Simulation summary

| Crystal | Case | Functional | Remark | Oxygen-17 quadrupolar coupling C_Q [MHz] |
|---|---|---|---|---|
| amorphous InGaZnO4 of low density (4.75 g/cm³) | O atom (bonded to 1 In and 3 Ga; 3.65 Å from the defect) at an O vacancy holding one H (charge +1; as H on metal; the missing O was bonded to 1 In, 1 Ga and 2 Zn; nearest metals Zn at 1.7 Å, Zn at 1.9 Å, Ga at 2.2 Å, In at 2.5 Å and Zn at 3.1 Å) | LAK on r2SCAN geometries | such values missed their lab check; a learned potential made the glass | 3.41 |